loss of one H atom from adsorbed CH3N(CH2)CH3 to the surface, forming CH3N(CH2)CH2* and H*, on Al-terminated NiAl(100) / rev-vdW-DF2 / C-H distance in the transition state (breaking bond): 1.47 Å / magnitude of the transition state's imaginary frequency (rigid slab): 1372 cm-1 / net Bader charge on the adsorbate in the transition state: -1.55 e / zero-point correction to the forward barrier: -0.20 eV
reaction Rh(MeCp)(chd)* + O* → Rh(cyclo[C(CH2)CHCHCHCH])(chd)* + OH* on Rh(211) precovered with 7.9 O per nm², 1.78 nm² cell, chd: 1,3-cyclohexadiene / rev-vdW-DF2 (remark: the layer rearranges into a higher form than its reference, and a lower one may exist) / C-H distance in the transition state (breaking bond): 1.34 Å / H-O distance in the transition state (forming bond): 1.40 Å / magnitude of the transition state's imaginary frequency (rigid slab): 1401 cm-1 / net Bader charge on the adsorbate in the transition state: -0.21 e / zero-point correction to the forward barrier: -0.15 eV